Task: estimate the r2SCAN on r2SCAN+rVV10 geometries result for the reaction Si-H + HBr → Si-Br + H2 of one molecule with one Si-H bond in non-crystalline SiCN hydrogenated to 39 at.% H (cell formula Si₃₆N₂₂C₂₈H₅₄) (r(Si–H) = 1.5 Å, one bond selected for low E_TS, attacked Si CN = 1 (H) + 1 (N) + 2 (C), leaving H CN = 1 (Si)) (remark: not checked against measurements; the glass is a bond-switching model).
Answer: E(pre-reaction complex) − E(empty glass) − E(free molecule) -0.08 eV

Task: estimate the rev-vdW-DF2 on r2SCAN+rVV10 geometries result for the reaction Si-CH3 + HF → Si-F + CH4 of one molecule with one Si-CH3 bond in methyl-terminated OSG (SiCOH) with Me/Si = 1.0 (Si₂₂C₂₂O₃₃H₆₆ cell) (for one representative 1.84 Å Si–C bond, attacked Si coordinated by 3 O and 1 C, leaving C by 3 H and 1 Si, at 109°, 111° and 113° to the breaking bond) (remark: not checked against measurements; the glass is a bond-switching model).
Answer: E(pre-reaction complex) − E(empty glass) − E(free molecule) -0.40 eV

Q: What does rev-vdW-DF2 on r2SCAN+rVV10 geometries give for the reaction Si-O + H2O → Si-OH + H-O of one molecule with one Si-O bond in vitreous Si₂N₂O (single typical site: bond length 1.64 Å, Si under attack with 1 O and 3 N neighbors, departing O with 2 Si neighbors and a bond angle of 128°) (remark: not checked against measurements; a learned potential made the glass)?
A: The E(pre-reaction complex) − E(empty glass) − E(free molecule) is -0.05 eV.

Task: estimate the rev-vdW-DF2 on r2SCAN+rVV10 geometries result for the reaction P-O + HF → P-F + H-O of one molecule with one P-O bond in borophosphosilicate glass (Si₂₈B₆P₄O₇₅, B:P:Si = 3:2:14) (at one 1.57 Å bond picked for a low transition state and for a low product, with the attacked P bonded to 4 O, and the leaving O to 1 P and 1 Si at an angle of 151° to the bond) (remark: not checked against measurements; the glass is a bond-switching model).
Answer: E(pre-reaction complex) − E(empty glass) − E(free molecule) -0.59 eV

Q: What does rev-vdW-DF2 on r2SCAN+rVV10 geometries give for the reaction Si-N + NH3 → Si-NH2 + H-N of one molecule with one Si-N bond in amorphous Hf2Si2O5N2 (at one 1.7 Å bond picked as typical, with the attacked Si bonded to 2 O and 2 N, and the leaving N to 3 Si at angles of 122° and 123° to the bond) (remark: not checked against measurements; a learned potential made the glass; other bonds change too; the search is unsure in glasses with a metal)?
A: The E(pre-reaction complex) − E(empty glass) − E(free molecule) is -1.48 eV.

Task: estimate the r2SCAN+rVV10 result for the reaction Si-CH3 + CH3OH → Si-OCH3 + CH4 of one molecule with one Si-CH3 bond in organosilicate glass (SiCOH) with two methyl groups to three Si (modelled as Si27C18O45H54) (at one 1.83 Å bond picked as typical, with the attacked Si bonded to 3 O and 1 C, and the leaving C to 3 H and 1 Si at angles of 108°, 111° and 113° to the bond) (remark: not checked against measurements; the glass is a bond-switching model).
Answer: E(pre-reaction complex) − E(empty glass) − E(free molecule) -0.09 eV

Task: estimate the r2SCAN+rVV10 result for the reaction Si-H + H2 → Si-H + H2 of one molecule with one Si-H bond in a-SiN:H ([H] = 20 at.%, cell composition Si₄₄N₆₂H₂₆) (r(Si–H) = 1.48 Å, one bond selected for low E_TS, attacked Si CN = 1 (H) + 3 (N), leaving H CN = 1 (Si)) (remark: not checked against measurements; the glass is a bond-switching model).
Answer: E(pre-reaction complex) − E(empty glass) − E(free molecule) -0.16 eV

Task: estimate the r2SCAN+rVV10 result for the reaction B-C + H2 → B-H + H-C of one molecule with one B-C bond in amorphous SiBCN with 8% H (modelled as Si28B24N54C8H10) (at one 1.42 Å bond picked for a low product, with the attacked B bonded to 1 N and 1 C, and the leaving C to 1 B and 2 Si at angles of 117° and 125° to the bond) (remark: not checked against measurements; the glass is a bond-switching model; this glass's gap and easiest reactions may be those of defects).
Answer: E(pre-reaction complex) − E(empty glass) − E(free molecule) -0.19 eV